Computed values

formula	system	functional	remark	result
Hf0.5Zr0.5O2:Ge (polar orthorhombic, Pca2_1) with Ge on 6.25% of cation sites and 1.56% of O sites vacant, the vacancies uncompensated	zero stress, single Hf15Zr15Ge2O63 SQS cell, homogeneous polarization switching with polar and spacer layers interchanged	DFT-LDA	not checked against measurements	energy of the polarization-reversed state with respect to the starting state, for a fixed dopant arrangement 20.8 meV per formula unit; half of the polarisation reversal 2P_s along the c-axis 48.6 μC/cm²
polar orthorhombic (Pca21) ZrO2 with Ba on 3.12% of the cation sites and compensating vacancies on 1.56% of the O sites	(001) film at +1% biaxial strain, one quasi-random Zr31BaO63 cell, uniform polarization reversal through the tetragonal structure	DFT (PBEsol)	not checked against measurements; the tetragonal structure is no minimum here, so the path may pass by others	energy of the polarization-reversed state with respect to the starting state, for a fixed dopant arrangement 36.5 meV per formula unit; half of the polarisation reversal 2P_s along the c-axis 44.7 μC/cm²
polar orthorhombic (Pca21) Hf0.5Zr0.5O2 with Pb on 3.12% of the cation sites and compensating vacancies on 1.56% of the O sites	stress-free, one quasi-random Zr16Hf15PbO63 cell, uniform polarization reversal with the polar and spacer layers swapping roles	DFT-LDA	not checked against measurements	energy of the polarization-reversed state with respect to the starting state, for a fixed dopant arrangement 26.1 meV per formula unit; half of the polarisation reversal 2P_s along the c-axis 52.6 μC/cm²
Pca2₁ HfO2 with Gd on 3.12% and Ta on 3.12% of the cation sites	zero stress, single Hf30GdTaO64 SQS cell, homogeneous polarization switching with polar and spacer layers interchanged	DFT (PBEsol)	not checked against measurements	energy of the polarization-reversed state with respect to the starting state, for a fixed dopant arrangement 0.2 meV per formula unit; half of the polarisation reversal 2P_s along the c-axis 54.0 μC/cm²
polar orthorhombic (Pca21) HfO2 with Co on 3.12% of the cation sites and compensating vacancies on 1.56% of the O sites	zero stress, single Hf31CoO63 SQS cell, homogeneous polarization switching with polar and spacer layers interchanged	r²SCAN+rVV10	not checked against measurements	energy of the polarization-reversed state with respect to the starting state, for a fixed dopant arrangement 18.8 meV per formula unit; half of the polarisation reversal 2P_s along the c-axis 51.2 μC/cm²
Pca2₁ ZrO2 with Y on 6.25% and Ta on 6.25% of the cation sites	(001)-oriented film at +2% epitaxial strain, biaxial, one Zr28Y2Ta2O64 special quasirandom structure, uniform switching through the t-phase	DFT-LDA	not checked against measurements; the tetragonal structure is no minimum here, so the path may pass by others	energy of the polarization-reversed state with respect to the starting state, for a fixed dopant arrangement -3.6 meV per formula unit; half of the polarisation reversal 2P_s along the c-axis 49.5 μC/cm²
Pca2₁ HfO2 with La on 12.5% and W on 6.25% of the cation sites	zero stress, single Hf26La4W2O64 SQS cell, homogeneous polarization switching with polar and spacer layers interchanged	DFT-LDA	not checked against measurements	energy of the polarization-reversed state with respect to the starting state, for a fixed dopant arrangement 14.0 meV per formula unit; half of the polarisation reversal 2P_s along the c-axis 49.1 μC/cm²
polar orthorhombic (Pca21) HfO2 with Al on 6.25% of the cation sites and compensating vacancies on 1.56% of the O sites	(001)-oriented film at +2% epitaxial strain, biaxial, one Hf30Al2O63 special quasirandom structure, uniform switching through the t-phase	r²SCAN+rVV10	not checked against measurements; the tetragonal structure is no minimum here, so the path may pass by others	energy of the polarization-reversed state with respect to the starting state, for a fixed dopant arrangement 32.6 meV per formula unit; half of the polarisation reversal 2P_s along the c-axis 36.0 μC/cm²
polar orthorhombic (Pca21) ZrO2 with Ge on 6.25% of the cation sites	(001) film at +1% biaxial strain, one quasi-random Zr30Ge2O64 cell, uniform polarization reversal with the polar and spacer layers swapping roles	DFT (PBEsol)	not checked against measurements	energy of the polarization-reversed state with respect to the starting state, for a fixed dopant arrangement 0.0 meV per formula unit; half of the polarisation reversal 2P_s along the c-axis 40.4 μC/cm²
polar orthorhombic (Pca21) ZrO2 with Mn on 6.25% of the cation sites and compensating vacancies on 3.12% of the O sites	cell relaxed to zero stress, single Zr30Mn2O62 SQS, all units switched together via the tetragonal structure	r²SCAN+rVV10	not checked against measurements	energy of the polarization-reversed state with respect to the starting state, for a fixed dopant arrangement 18.5 meV per formula unit; half of the polarisation reversal 2P_s along the c-axis 45.2 μC/cm²
polar orthorhombic (Pca21) ZrO2 with Mg on 3.12% of the cation sites and compensating vacancies on 1.56% of the O sites	(111) film at -2% biaxial strain, one quasi-random Zr31MgO63 cell, uniform polarization reversal through the tetragonal structure	DFT (PBEsol)	not checked against measurements	energy of the polarization-reversed state with respect to the starting state, for a fixed dopant arrangement 9.4 meV per formula unit; half of the polarisation reversal 2P_s along the c-axis 52.9 μC/cm²
polar orthorhombic (Pca21) Hf0.5Zr0.5O2 with Mg on 3.12% of the cation sites and compensating vacancies on 1.56% of the O sites	(111) film at +3% biaxial strain, one quasi-random Zr16Hf15MgO63 cell, uniform polarization reversal with the polar and spacer layers swapping roles	r²SCAN+rVV10	not checked against measurements	energy of the polarization-reversed state with respect to the starting state, for a fixed dopant arrangement 8.8 meV per formula unit; half of the polarisation reversal 2P_s along the c-axis 40.5 μC/cm²; out-of-plane spontaneous polarisation 22.8 μC/cm²